r2SCAN+U gives LaTi<sub>3</sub>O<sub>7</sub> (P2<sub>1</sub>/m, No. 11) a volume of 12.0 Å³ per atom.